Compound; Symmetry; Case; Functional; Lowest zone-center optical phonon frequency (negative if imaginary) [cm-1]
α-MoTe₂; -; -; rev-vdW-DF2; 24.59
AlInO₃; P6₃/mmc, #194; uniaxial [0001] strain of -1%; PET-OMat-S (machine-learned potential); 92.51
MoS₂; -; sheet, +1% uniaxial strain along the shortest lattice vector, other dimensions fixed; Stillinger-Weber (force field); 268.6
InBN2; P3m1; -; MACE-MPA-0 (machine-learned potential); -235.0
In₃Ag₃Li₂; Cm, #8; -; PET-OMAD-S (machine-learned potential); 49.27
SnGe4Si; P3m1; -; MACE-MPA-0 (machine-learned potential); 35.78
NiPt₄Mo₂Si₅; Pm, #6; -; PET-OMat-S (machine-learned potential); 48.77
Ta₂Ti₂Si₃Ge; Pmm2, #25; -; PET-OMat-S (machine-learned potential); 77.59
CuH; P63mc; +2% biaxial strain in the (10-10) plane, other dimensions held; CHGNet 0.3.0 (machine-learned potential); 89.04
tetragonal SnO; -; -; PBE+D3(BJ); 111.0
HgCd₄Se₅; I4̄, #82; -; Stillinger-Weber (force field); 82.18
Ti₃CaBa₂O₉; P4/mmm, #123; -; SevenNet-0 (machine-learned potential); -188.5
Co₃IrSi₄; R3, #146; uniaxial [0001] strain of -1%; GGA-PBE; 138.7
AgHf₂; I4/mmm, #139; (001) in-plane biaxial strain of +3%, no out-of-plane cell relaxation; AM05; 105.0
rock-salt BaSe; -; (001) in-plane biaxial strain of +2.4%; GGA-PBEsol; 85.99
Ge2ZrNbO6; P4/mmm; -; SevenNet-0 (machine-learned potential); -340.6